DFT results

## Rh$_{2}$CuTe$_{4}$ [C2/m, monoclinic]
r²SCAN+rVV10 results
total magnetic moment per atom: 0.0 μB per atom

## Al$_{2}$CuPN$_{4}$ [I$\bar{4}$, tetragonal]
r²SCAN+rVV10 results
total magnetic moment per atom: 0.0 μB per atom

## tin monotelluride [Pm$\bar{3}$m, cubic]
r²SCAN+rVV10 results
total magnetic moment per atom: 0.0 μB per atom

## CuInHfS3 [Cmcm]
r²SCAN+rVV10 results
total magnetic moment per atom: 0.0 μB per atom

## Mg$_{3}$Lu$_{2}$O$_{6}$ [C2/m, monoclinic]
PBE0 results
total magnetic moment per atom: 0.0 μB per atom

## LiNiSi2O6 [P21/c]
r²SCAN+U results
total magnetic moment per atom: 0.1 μB per atom

## Be$_{2}$ZnCdTe$_{4}$ [Pmn2$_{1}$, orthorhombic]
r²SCAN+rVV10 results
total magnetic moment per atom: 0.0 μB per atom

## Pu$_{3}$Ga$_{5}$O$_{12}$ [Ia$\bar{3}$d, cubic]
DFT (r2SCAN) results
remark: the magnetic order is undecided
total magnetic moment per atom: 0.2 μB per atom

## CsCd$_{2}$F$_{5}$·2H$_{2}$O [Immm, orthorhombic]
r²SCAN+rVV10 results
total magnetic moment per atom: 0.0 μB per atom

## Rb2MgSnO4 [I-4]
hybrid DFT (HSE06) results
total magnetic moment per atom: 0.0 μB per atom

## TmLuO$_{4}$ [P2/m, monoclinic]
r²SCAN+rVV10 results
remark: 4f moments left out
total magnetic moment per atom: 0.0 μB per atom

## Ca$_{2}$S$_{2}$O$_{4}$ [Pbcm, orthorhombic]
DFT (r2SCAN) results
total magnetic moment per atom: 0.0 μB per atom

## LiCs$_{2}$SiSe [P$\bar{4}$2m, tetragonal]
r²SCAN+rVV10 results
total magnetic moment per atom: 0.0 μB per atom

## Pt12Cu8Be [C2/m]
DFT (r2SCAN) results
total magnetic moment per atom: 0.0 μB per atom

## KBi3O5 [Pc]
DFT (r2SCAN) results
total magnetic moment per atom: 0.0 μB per atom

## PtRuNb$_{2}$ [P4/mmm, tetragonal]
DFT (r2SCAN) results
total magnetic moment per atom: 0.0 μB per atom

## Pa$_{3}$SmNd$_{2}$O$_{12}$ [P$\bar{3}$m1, trigonal]
DFT (r2SCAN) results
remark: 4f moments left out
total magnetic moment per atom: 0.0 μB per atom

## Pt$_{17}$HgS$_{36}$ [P$\bar{3}$m1, trigonal]
HSE06+D3 results
remark: the magnetic order is undecided
total magnetic moment per atom: 0.0 μB per atom

## Ga$_{2}$CuSi$_{4}$O$_{12}$ [C2, monoclinic]
r²SCAN+U+rVV10 results
remark: the magnetic order is undecided
total magnetic moment per atom: 0.1 μB per atom

## MoTa$_{8}$Sr$_{15}$O$_{24}$N$_{8}$ [P1, triclinic]
DFT (r2SCAN) results
remark: the magnetic order is undecided
total magnetic moment per atom: 0.1 μB per atom

## Li2Mg3SnP4 [I-42m]
HSEsol results
total magnetic moment per atom: 0.0 μB per atom

## GaAg$_{2}$Y [Pmma, orthorhombic]
DFT (r2SCAN) results
total magnetic moment per atom: 0.0 μB per atom

## Sn$_{3}$Ni$_{5}$Li [Cmcm, orthorhombic]
DFT (r2SCAN) results
total magnetic moment per atom: 0.0 μB per atom

## Hf$_{3}$ScCuGe$_{4}$Se$_{12}$ [P2$_{1}$, monoclinic]
r²SCAN+D4 results
total magnetic moment per atom: 0.0 μB per atom